First-principles data

- amorphous phase of InGaZnO₄ (270 K/ps quench), O atom (neighbours Ga at 1.78 Å (which has 3 O), Ga at 1.90 Å (4 O), In at 2.26 Å (5 O); 2.83 Å from the defect) at an O vacancy (charge +2; the missing O was bonded to 1 In, 1 Ga and 2 Zn; nearest metals In at 2.2 Å, Ga at 2.4 Å, Zn at 2.4 Å, Zn at 2.5 Å and In at 3.6 Å), broadening width 1 eV, energies corrected to reproduce the experimental peak in ZnO: LAK with a full core hole on r2SCAN geometries (remark: such values missed their lab check; a learned potential made the glass) O K-edge XANES onset energy at σ = 0.25 Mb 531.13 eV, normalized first moment of the O K-edge XAS spectrum over 528–548 eV 538.29 eV, O K-edge XANES peak energy (peak 1 of 4) 531.6 eV, O K-edge photoabsorption peak location (no. 2 of 4) 533.2 eV, energy of the 3rd of 4 peaks in the O K-edge XAS spectrum 536.9 eV, oxygen K-edge absorption peak energy (4th of 4 peaks) 540.3 eV